At the r2SCAN level, La4Pt9Ga24 (20-1) (space group C2/m) shows a surface energy σ of 1.18 J/m2.
At the the study of a defect (r2SCAN, against HSE06's band edges) level, Pb on Bi's site in Bi2MgS4 (space group Pnma) shows a defect formation enthalpy at mid-gap E_F under the growth conditions most favourable to the defect of 0.13 eV.
At the r2SCAN level, NaGd2Al3Si2O12 (space group I41/acd) (remark: the magnetic order is undecided) shows a highest magnetic moment on any atom of 6.86 μB, a magnetic polarization J of 0.00 T and a min(E_non-FM) − E_FM of 0.0 meV per magnetic atom.
According to r2SCAN, CuScHf2N4 (space group P-3m1) has a shear modulus of 69 GPa and a Young modulus of 187 GPa.
According to r2SCAN, 1T-TaSe2 has a theoretical density of 8.07 g/cc, an E_hull (compound itself excluded from the hull) of 34 meV atom⁻¹, an energy of cohesion of 5.25 eV/atom and a total DOS at the Fermi energy of 0.56 per eV per atom. In the lab, TaSe2 (P-3m1) shows a density of 8.569 g/cm³ (1T).
At the r2SCAN+rVV10 level, MgRhIn2 (space group Fm-3m) shows a total magnetic moment per atom of 0.00 μB/atom.
At the r2SCAN level, Cd2InGaGe2N6 (space group I-42d) shows a shear modulus of 76 GPa and a Young modulus of 198 GPa.
At the r2SCAN level, SrZnHf2O6 (space group R-3) shows a formation energy per atom of -3.18 eV/atom.
According to r2SCAN, Y5Ag2 (201) (space group C2/c) has an E_vac − E_F of 3.19 eV.
At the r2SCAN+rVV10 level, RhBi3 (space group Im-3) shows a shear modulus of 41 GPa and a Young modulus of 106 GPa.
At the r2SCAN level, B1 NbC (100) (remark: on (100), O next to Nb, H to C) shows an adsorption energy ΔE_ads of H2O dissociated into neighboring fragments, calculated with r2SCAN of -0.35 eV.
At the r2SCAN level, Hf9Ta7N24 (space group R-3) shows a shear modulus of 118 GPa and a Young modulus of 307 GPa.